DFT results

Al3 In1 N4 [Cm] (uniaxial strain ε = -0.75% along [010]) was studied in DFT-LDA, where its calculated band gap equals 2.21 eV.

Within HSEsol, Nb1 Rb1 S3 [Amm2] (remark: doubtful: the step to a band edge, which was taken from another method's bands, may not hold here) is found to have a calculated band gap of 0.59 eV.

Hf9 Nb1 [P-6m2] (P = 10 GPa) was studied in r2SCAN meta-GGA, where its volume equals 20.3 Å³ per atom.

Within PBE+D3(BJ), Janus SnSSe (uniaxial strain ∥ [11-20]: +3.6%, transverse dimensions constant) (remark: doubtful) is found to have a static dielectric constant of 19.2.

C4 Nb1 Si3 [P3m1] was studied in GGA-PBE, where its formation energy equals -0.11 eV per atom.

Within PBE+D3(BJ), Mg1 S5 Zn4 [R3m] ((0001) biaxial strain, ε = -1.5%) is found to have a hole mass (harmonic mean over directions) of 0.479 m_e.

Within PET-OMat-S+D3(BJ) (machine-learned potential), In1 N5 Sc4 [I4/m] (-2.4% biaxial strain in (100), no Poisson relaxation) is found to have an energy relative to the unstrained cell of 21.94 meV/atom and a mean in-plane stress, positive in tension of -13.53 GPa.

Within HSE06 hybrid DFT, lead titanium oxide (PbTiO$_{3}$) [Pm-3m] (lattice fixed to that of PbCrO$_{3}$) is found to have a calculated band gap of 2.64 eV.